DFT results

crystal  space group  functional  remark  γ_surf [J/m2]
Ba4TiSn3Si12O36(10-11) slab  P312, No. 149  DFT (r2SCAN)  may be polar  1.34
CsCdIn3(112) slab  I4mm, No. 107  r2SCAN+rVV10  -  0.50